With r2SCAN-L, we obtain for a tungsten dopant on a vanadium site in NbPV [P31m, #157] (1 in 9) an electronic density of states near the Fermi level (within about 0.4 eV) of 0.571 states/eV per atom.